First-principles data

Al3Co2Mn (space group P-3m1) by r²SCAN -> maximum local magnetic moment 3.27 μB, magnetization 0.73 T, absolute value of the spin polarization at EF 25 %, lowest energy among non-FM spin configurations, referenced to FM 8.6 meV per magnetic atom
AlBMnO5 (space group P-1) by r2SCAN+U -> maximum local magnetic moment 2.57 μB, magnetization 0.00 T, lowest energy among non-FM spin configurations, referenced to FM -25 meV per magnetic atom